Computed values

* Ca6HfS8 in Fm-3m: r2SCAN bulk modulus 55 GPa
* AlZnCe₃S₇ in P6₃: r2SCAN other spins edge below the valence band top 1.27 eV, other spins edge above the conduction band bottom 0.55 eV
* In₂Ir₅B₄ in Cm: r2SCAN electrons per atom (filled shells, Ir 5d) 7.8, band centre from the Fermi level (filled shells, Ir 5d) -4.37 eV, electrons per atom (filled shells, In 5s) 1.0, band centre from the Fermi level (filled shells, In 5s) -6.70 eV, electrons per atom (filled shells, In 5p) 1.8, band centre from the Fermi level (filled shells, In 5p) -5.05 eV
* HfSc₂CaS₆ in R3: r2SCAN electron density of states mass 9.6 m_e, effective density of conduction states at 300 K 7.4e+20 per cm³, distance to the next conduction band 0.02 eV, hole mass 0.82 m_e, hole density of states mass 0.82 m_e, effective density of valence states at 300 K 1.9e+19 per cm³
* FeKB₄O₆F₃ in P2₁/c: r²SCAN+U nearest neighbours (B–O) 1.37 Å, nearest neighbours (B–F) 1.44 Å, nearest neighbours (Fe–O) 2.11 Å, nearest neighbours (K–F) 2.72 Å
* NbV2Ru in P4/mmm: r2SCAN resistivity times mean free path along worst axis 10.0 ×10⁻¹⁶ Ω m²
* IrCo₅Fe₂ in I4/mmm: r²SCAN+SOC magnetic anisotropy constant 2.71 MJ/m³, magnetic anisotropy energy 0.23 meV per magnetic atom, magnetic anisotropy field 3.4 T, magnetic hardness parameter 0.91, bound on the energy product 818 kJ/m³, spin magnetisation 2.03 T
* LaRu2GeC in Cmcm: r2SCAN band centre from the Fermi level (filled shells, Ge 4s) -9.17 eV, electrons per atom (filled shells, Ge 4p) 2.8, band centre from the Fermi level (filled shells, Ge 4p) -3.31 eV, electrons per atom (filled shells, C 2p) 2.9, band centre from the Fermi level (filled shells, C 2p) -4.14 eV
* ZnCu₄Ni₇ in P-1: r2SCAN theoretical band gap 0.00 eV
* InZnAg₂S₄ in I-4: r2SCAN resistivity times mean free path along worst axis 30.6 ×10⁻¹⁶ Ω m²
* Ca3Ni3Zn in Cmcm: r2SCAN states at the Fermi level 0.51 per eV per atom
* CsGaO2 in Cmce: r2SCAN energy above hull 0.0 meV/atom, cohesive energy 4.30 eV/atom, density 5.06 g/cm³